Calculated properties

Formula  Symmetry  Case  Theory  E_f [eV]
tetragonal InIr4La2As3  P-4m2  neutral interstitial He atom, 30-atom simulation cell, with respect to the elemental phases  DFT-PBEsol  1.86